LC-ωPBE-D3(BJ)/SMD//B3LYP-D4 with no outer waters gives the aqueous conversion of [Ce(C3H3O4)(H2O)7]³⁺ (tricapped trigonal prismatic, singlet, ligand bound by 2 carboxyl O, protonated at carboxyl O) to [Ce(C3H4O4)(OH)(H2O)6]³⁺ (square antiprismatic, singlet, ligand bound by 1 carboxyl O, protonated at carboxyl O ×2) (balanced by liquid water; ligand, in any protonation state: malonate) (remark: not checked against measurements) a standard free energy change ΔG° at 25 °C of -5.6 kJ mol⁻¹.